Calculations on a (11-20)-oriented surface of rhombohedral La2SbBi (R-3m, #166) (thickness t = 9.2 Å) with GGA-PBE (remark: doubtful) yield a work function of 3.40 eV.
Calculations on a (10-10)-oriented surface of trigonal nickel cobalt sulfide NiCoS2 (P-3m1, #164) (thickness t = 5.8 Å) with DFT-LDA yield a work function of 5.58 eV.